Simulation summary

Task: estimate the DFT-r2SCAN result for a Ga atom (bonded to 5 O; to 4 O without the defect; 3.52 Å from the defect) at an O vacancy holding two H (charge 0; as two H on metals; the missing O was bonded to 2 In and 2 Zn; nearest metals Zn at 1.8 Å, Zn at 2.0 Å, In at 2.2 Å, Ga at 3.4 Å and Ga at 3.5 Å) in a-InGaZnO4 cooled at a rate of 270 × 10¹² K/s (remark: such values missed their lab check; a learned potential made the glass; includes a lasting rearrangement of the glass; the sign means little, as η is near 1).
Answer: ⁷¹Ga NMR quadrupolar coupling parameter C_Q -14.0 MHz and asymmetry parameter η of the electric field gradient tensor 0.97

Task: estimate the DFT-r2SCAN result for a Ga atom (bonded to 4 O; 3.69 Å from the defect) at an O vacancy holding one H (charge +1; as H on metal; the missing O was bonded to 2 Ga and 1 Zn; nearest metals Ga at 1.9 Å, Zn at 1.9 Å, Ga at 2.4 Å, Ga at 3.7 Å and Zn at 3.9 Å) in In-Ga-Zn oxide (amorphous, 1:3:2 metal atomic ratio) (remark: such values missed their lab check; a learned potential made the glass).
Answer: ⁷¹Ga NMR quadrupolar coupling parameter C_Q -24.6 MHz and asymmetry parameter η of the electric field gradient tensor 0.30

Task: estimate the HSE06 on r2SCAN geometries result for a Ga atom (bonded to 4 O at 1.82 to 1.90 Å) (the higher in coupling of 2 such) in amorphous Ga2O3 (defect-free, quenched sample 1) (remark: such values missed their lab check; a learned potential made the glass).
Answer: ⁷¹Ga NMR quadrupolar coupling parameter C_Q 17.8 MHz

Task: estimate the HSE06 on r2SCAN geometries result for a Ga atom (with a share of the trapped electrons; neighbours O at 1.88, 1.88 and 1.92 Å; nearest metal Ga at 2.48 Å; 4.72 Å from the defect) at an O vacancy holding one H (charge -1; as H on metal; the missing O was bonded to 2 Ga and 1 Zn; nearest metals Ga at 1.9 Å, Zn at 1.9 Å, Ga at 2.4 Å, Zn at 3.2 Å and Ga at 3.3 Å) in a-GaZnO (Ga:Zn = 1:1) (remark: such values missed their lab check; a learned potential made the glass; metals trap two of the electrons, and in HSE06 such forms are almost never as stable as charge +1).
Answer: ⁷¹Ga NMR quadrupolar coupling parameter C_Q -23.8 MHz and asymmetry parameter η of the electric field gradient tensor 0.47